Simulation summary

Task: estimate the PBEsol result for Al2Ga3P5 (R3m).
Answer: calculated minimum direct energy gap 1.784 eV